Computed values

Task: estimate the PBEsol result for Mg₂TiGeSe₆ [R3].
Answer: elastic constant C33 86.71 GPa, elastic constant C44 22.14 GPa, Poisson's ratio (Hill average) 0.361, longitudinal speed of sound in a polycrystal 4.283 km/s, transverse speed of sound in a polycrystal 1.997 km/s and elastic Debye temperature 238.3 K

Task: estimate the PBEsol result for Lu4S [R-3m].
Answer: elastic constant C33 131.7 GPa, elastic constant C44 25.30 GPa, Poisson's ratio (Hill average) 0.271, longitudinal speed of sound in a polycrystal 3.160 km/s, transverse speed of sound in a polycrystal 1.770 km/s and elastic Debye temperature 200.8 K

Q: What does PBEsol give for Y4Au3Zn [P4/mmm]?
A: The elastic constant C33 is 127.7 GPa, the elastic constant C44 is 39.24 GPa, the Poisson's ratio (Hill average) is 0.319, the longitudinal speed of sound in a polycrystal is 3.772 km/s, the transverse speed of sound in a polycrystal is 1.944 km/s and the elastic Debye temperature is 230.6 K.

Q: What does PBEsol give for SbScF₆ [R-3]?
A: The elastic constant C33 is 34.49 GPa, the elastic constant C44 is 18.09 GPa, the Poisson's ratio (Hill average) is -0.053, the longitudinal speed of sound in a polycrystal is 2.893 km/s, the transverse speed of sound in a polycrystal is 2.097 km/s and the elastic Debye temperature is 256.4 K.

Q: What does PBEsol give for YNiZn4 [P-6m2]?
A: The elastic constant C33 is 208.2 GPa, the elastic constant C44 is 57.21 GPa, the Drude plasma energy (mean over directions) is 4.652 eV, the Drude plasma energy (in the basal plane) is 4.308 eV, the Drude plasma energy (along c) is 5.273 eV and the resistivity times mean free path, ρλ (mean over directions) is 12.01 10⁻¹⁶ Ω m².

Q: What does PBEsol give for BaZnGa₂Ge [I-4m2]?
A: The elastic constant C33 is 93.76 GPa, the elastic constant C44 is 32.68 GPa, the Drude plasma energy (mean over directions) is 4.096 eV, the Drude plasma energy (in the basal plane) is 4.552 eV, the Drude plasma energy (along c) is 2.979 eV and the resistivity times mean free path, ρλ (mean over directions) is 19.82 10⁻¹⁶ Ω m².

Q: What does LDA give for SnPbSi [P3m1]?
A: The elastic constant C33 is 98.90 GPa, the elastic constant C44 is 25.18 GPa, the Poisson's ratio (Hill average) is 0.264, the longitudinal speed of sound in a polycrystal is 3.634 km/s, the transverse speed of sound in a polycrystal is 2.058 km/s and the elastic Debye temperature is 221.0 K.

Q: What does LDA give for Ba₂SeF₂ [I4/mmm]?
A: The elastic constant C33 is 89.62 GPa, the elastic constant C44 is 18.71 GPa, the Poisson's ratio (Hill average) is 0.306, the longitudinal speed of sound in a polycrystal is 3.900 km/s, the transverse speed of sound in a polycrystal is 2.062 km/s and the elastic Debye temperature is 241.4 K.